1. Mg4LaZn (Pmma): OFR2 electronic DOS in a window of about ±0.4 eV centered on the Fermi energy 0.552 states/eV per atom
2. Pd2B (Pnnm), In-on-Pd substitution, 1 out of 16: mBEEF electronic DOS in a window of about ±0.4 eV centered on the Fermi energy 0.228 states/eV per atom
3. WNi2Si3 (Pmc21): PBEsol electronic DOS in a window of about ±0.4 eV centered on the Fermi energy 0.246 states/eV per atom
4. UFe8Al4 (C2/m), neutral Al antisite on the Fe site (site 1 of 2), 26-atom cell, chemical potentials of the pure elements: MS0 (remark: doubtful: it includes the strain energy of another functional's geometry) formation energy E_f -0.02 eV